First-principles data

r2SCAN+rVV10 run on K4Cu11Se13 [I-42m] finished: ΔHf = -0.42 eV/atom
r2SCAN+rVV10 run on KIn2S3 [P-3m1] finished: calculated bandgap = 0.00 eV
r2SCAN with spin-orbit coupling run on TaMo2S6 [Cm] finished: average band spin splitting at the Fermi energy calculated with r2SCAN = 126 meV
PBEsol with the coupling to phonons run on Ba4Hg2P [P4/mmm] finished: electronic heat capacity coefficient γel = 22.62 mJ/(mol K²)